DFT results

With r²SCAN ΔSCF with a full core hole, we obtain for H3C–Si–Si–NH2 dimers at −0.5% strain a 2p core-level shift (CLS) of the right-hand silicon atom of 0.57 eV.

With VASP (PBE, half hole), we obtain for the F–Si(O)–CH$_{2}$–Si–Cl dimer under +2% strain a 2p core-level shift (CLS) of the right-hand silicon atom of 1.02 eV.

Calculations on Cl–Si(O)(O)–O–Si–Cl dimers at −0.5% strain with r²SCAN ΔSCF with a full core hole yield a 2p core-level shift (CLS) of the right-hand silicon atom of 1.69 eV.

With VASP (PBE, initial state), we obtain for the HO-Si(NH)-O-Si-F dimer configuration at ε = +0.5% a 2p core-level shift (CLS) of the right-hand silicon atom of 1.09 eV.

Calculations on the Si–Si dimer with its dangling bonds capped by –Cl (left) and –CH$_{3}$ (right) with VASP (PBE, half hole) yield a 2p core-level shift (CLS) of the right-hand silicon atom of 0.27 eV.

With Quantum ESPRESSO (PBE, equivalent core), we obtain for the H–Si(NH)–Si–NH$_{2}$ dimer under a strain of +1% a 2p core-level shift (CLS) of the right-hand silicon atom of 0.42 eV.

Calculations on the F–Si(O)–Si–Br dimer at a strain of +1% with VASP (PBE, half hole) yield a 2p core-level shift (CLS) of the right-hand silicon atom of 0.51 eV.

Calculations on the HS-Si(O)-S-Si-H dimer structure with VASP (PBE, initial state) yield a 2p core-level shift (CLS) of the right-hand silicon atom of 0.11 eV.

With r²SCAN ΔSCF with a full core hole, we obtain for NC–Si–CH2–Si–NH2 dimers at −1.35% strain a 2p core-level shift (CLS) of the right-hand silicon atom of 0.58 eV.

Calculations on the Si–CH$_{2}$–Si dimer capped with Cl (left) and Br (right) at +1 percent applied strain with VASP (PBE, half hole) yield a 2p core-level shift (CLS) of the right-hand silicon atom of 0.51 eV.

Calculations on the NC–Si–Si(NH)–CH$_{3}$ dimer-terminated surface with VASP (PBE, half hole) yield a 2p core-level shift (CLS) of the right-hand silicon atom of 0.47 eV.

Calculations on the Cl–Si(O)–S–Si–OH surface dimer (ε = +1.5%) with Quantum ESPRESSO (PBE, equivalent core) yield a 2p core-level shift (CLS) of the right-hand silicon atom of 1.13 eV.

Calculations on the Cl–Si(O)–Si–Br dimer at a strain of +0.9% with VASP (PBE, initial state) yield a 2p core-level shift (CLS) of the right-hand silicon atom of 0.45 eV.

With Quantum ESPRESSO (PBE, equivalent core), we obtain for the H$_{3}$CO-Si(O)(O)-O-Si-F dimer structure a 2p core-level shift (CLS) of the right-hand silicon atom of 2.18 eV.

Calculations on the dimer configuration F-Si(NH)-Si-Br with VASP (PBE, half hole) yield a 2p core-level shift (CLS) of the right-hand silicon atom of 0.56 eV.

Calculations on the NC–Si(O)–NH–Si–CH$_{3}$ dimer under +1% strain with r²SCAN ΔSCF with a full core hole yield a 2p core-level shift (CLS) of the right-hand silicon atom of 0.76 eV.

With Quantum ESPRESSO (PBE, equivalent core), we obtain for the Si dimer terminated by Cl on the left atom and Br on the right at a strain of +1.5% a 2p core-level shift (CLS) of the right-hand silicon atom of 0.53 eV.

Calculations on the +1.5%-strained NC–Si–Si–CN dimer configuration with VASP (PBE, half hole) yield a 2p core-level shift (CLS) of the right-hand silicon atom of 0.49 eV.

Calculations on the H$_{2}$P–Si(O)(O)–CH$_{2}$–Si–F surface dimer at a strain of −1% with r²SCAN ΔSCF with a full core hole yield a 2p core-level shift (CLS) of the right-hand silicon atom of 1.38 eV.

With VASP (PBE, half hole), we obtain for the Cl–Si(O)–CH$_{2}$–Si–F dimer under +1% strain a 2p core-level shift (CLS) of the right-hand silicon atom of 1.29 eV.

With VASP (PBE, initial state), we obtain for the F–Si(O)–Si–CH$_{3}$ dimer under a strain of +1% a 2p core-level shift (CLS) of the right-hand silicon atom of -0.15 eV.

With VASP (PBE, half hole), we obtain for H–Si–O–Si(O)–OCH3 dimers a 2p core-level shift (CLS) of the right-hand silicon atom of 1.95 eV.

Calculations on the Cl–Si(O)–O–Si–CH$_{3}$ surface dimer (ε = +1%) with VASP (PBE, half hole) yield a 2p core-level shift (CLS) of the right-hand silicon atom of 1.10 eV.

With Quantum ESPRESSO (PBE, equivalent core), we obtain for the HO-Si(O)(O)-O-Si-Cl dimer configuration at ε = +1% a 2p core-level shift (CLS) of the right-hand silicon atom of 1.77 eV.